Calculated properties

With r2SCAN, we obtain for Cs2CuNbTe4 [Pbcm] a formation energy per atom of -0.80 eV/atom.
Calculations on KCuTe [P63/mmc] with r2SCAN+rVV10 yield a formation energy per atom of -0.69 eV/atom.
With r2SCAN, we obtain for SiP3H [R3] a formation energy per atom of 0.02 eV/atom.
With r2SCAN+rVV10, we obtain for KInTe2 [I4/mcm] a formation energy per atom of -0.88 eV/atom.
With r2SCAN, we obtain for Ti2GaB2 [P-6m2] a formation energy per atom of -0.86 eV/atom.
Calculations on CrAlGe [Fdd2] with r2SCAN yield a formation energy per atom of -0.05 eV/atom.
With r2SCAN, we obtain for Nb2B2C [R-3m] a formation energy per atom of -0.70 eV/atom.
Calculations on Ca3CdO4 [Pm-3m] with r2SCAN yield a formation energy per atom of -2.74 eV/atom.
With r2SCAN+rVV10, we obtain for K4Hf2(O2)F10 [C2/m] a formation energy per atom of -3.43 eV/atom.
With rev-vdW-DF2, we obtain for Hf3Te2 [I4/mmm] a formation energy per atom of -0.60 eV/atom.
With r2SCAN+U, we obtain for CuNi4O5 [P-1] a formation energy per atom of -1.12 eV/atom.
With r2SCAN+rVV10, we obtain for HfTeSe [P63mc] a formation energy per atom of -1.25 eV/atom.
Calculations on Cs4Pr2Se3S4 [P2] with r2SCAN yield a formation energy per atom of -1.64 eV/atom.
With r2SCAN, we obtain for ordered K0.25Na0.75N3 [P422] a formation energy per atom of -0.12 eV/atom.
Calculations on TlTiS2 [P63/mmc] with r2SCAN yield a formation energy per atom of -1.19 eV/atom.
With r2SCAN+rVV10, we obtain for ZnIn2As2I2 [Pmn21] a formation energy per atom of -0.43 eV/atom.
Calculations on Na4Al3Ge3O12I [P-43n] with r2SCAN yield a formation energy per atom of -2.37 eV/atom.
With r2SCAN, we obtain for Li2Zr7S9 [P-31m] a formation energy per atom of -1.69 eV/atom.
With r2SCAN, we obtain for YInO2 [P3m1] (no spin) a formation energy per atom of -2.54 eV/atom.
Calculations on BiNOF6 [Pa-3] with r2SCAN+rVV10 yield a formation energy per atom of -1.59 eV/atom.
With r2SCAN, we obtain for Pd5GaI2 [I4/mmm] a formation energy per atom of -0.36 eV/atom.
With r2SCAN+rVV10, we obtain for ordered Sn0.5Ge0.5Se0.5S0.5 [Pmc21] a formation energy per atom of -0.37 eV/atom.
Calculations on ordered Ba0.5Ca0.5In2AsP [P-3m1] with r2SCAN+rVV10 yield a formation energy per atom of -0.77 eV/atom.
With r2SCAN+U, we obtain for ordered SrLaTa0.5Nb0.5VO6 [Pc] a formation energy per atom of -3.29 eV/atom.